DFT results

Q: What does DFT (r2SCAN) give for a neutral Mg-on-Sr antisite in Sr3MgP (Pm-3m) (40-atom cell, from the pure elements)?
A: The formation energy is 1.30 eV.

Q: What does hybrid DFT (HSE06) give for the (100) face of plutonium ditelluride (PuTe2) (P4/nmm, No. 129) (10.9 Å thick layer)?
A: The work function is 5.16 eV.

Task: estimate the DFT (r2SCAN) result for the (010) surface of Cu2GeTe3 (Imm2) (12.6 Å film).
Answer: surface energy 0.33 J/m²

Q: What does DFT (r2SCAN) give for Pb substituting for Al in LuAlO3 (Imma) (1 in 8)?
A: The substitution energy is 9.92 eV.

Task: estimate the DFT (r2SCAN) result for F8NiY2 (C2/m, No. 12).
Answer: volume 13.0 Å³ per atom

Task: estimate the DFT (r2SCAN) result for Hf replacing Y in monoclinic yttrium niobate (1 in every 8 substituted).
Answer: net spin moment of the cell 1 μB and largest spin moment on one atom 0.211 μB

Task: estimate the hybrid DFT (HSE06) result for Si replacing Al (site 2 of 2) in ordered Ga0.4Al0.6P (C2, No. 5) (1 in every 9 substituted) (remark: doubtful: it includes the strain energy of another functional's geometry).
Answer: substitution energy 2.21 eV

Q: What does DFT (r2SCAN) give for a (001) thin film of NiTi3 (≈8 Å thick, Ni → Fe substitution at the outermost Ni sites)?
A: The density of states within about 0.2 eV of the Fermi level is 1.151 states/eV per atom.

Task: estimate the MS-PBEl result for Bi replacing Mg (11-fold site) in Mg9Si5 (P63/m, No. 176) (1 in every 18 substituted) (remark: doubtful: it includes the strain energy of another functional's geometry).
Answer: substitution energy 1.37 eV

Task: estimate the hybrid DFT (HSE06) result for the (100) face of AlScTiZr (P4/nmm, No. 129) (10.4 Å thick layer).
Answer: density of states within about 0.2 eV of the Fermi level 0.816 states/eV per atom

Q: What does DFT (PBEsol) give for a neutral S vacancy in La3STe2 (P-3m1, No. 164) (24 atoms/cell)?
A: The density of states within about 0.4 eV of the Fermi level is 0.683 states/eV per atom.

Task: estimate the hybrid DFT (HSE06) result for Au replacing Pt in CuPdPtSn (I-4m2, No. 119) (1 in every 8 substituted).
Answer: substitution energy 1.15 eV